{"compound": "beta1-Cu3Al", "system": "-1% uniaxial strain along [001]", "method": "DFT (r2SCAN)", "density [g/cm³]": 7.484, "mean distance to the nearest neighbour [Å]": 2.503, "shortest distance from Cu to its first shell of neighbours [Å]": 2.503, "longest distance from Cu to its first shell of neighbours [Å]": 2.503, "mean transverse strain [%]": 0.457}
{"compound": "tetragonal B2PAs", "space_group": "#115", "system": "at 16 GPa", "method": "DFT (LDA)", "calculated band gap [eV]": 0.85}
{"compound": "monoclinic Ag2Ga2S3Te", "space_group": "#5", "system": "+1.5% biaxial strain in the (001) plane", "method": "hybrid DFT (HSE06)", "calculated band gap [eV]": 1.81}
{"compound": "tetragonal Mo2CuRh", "space_group": "#139", "system": "on the lattice of Mo2IrRh", "method": "DFT (r2SCAN)", "resistivity times mean free path, ρλ (in the basal plane) [10⁻¹⁶ Ω m²]": 6.403, "resistivity times mean free path, ρλ (along c) [10⁻¹⁶ Ω m²]": 10.28}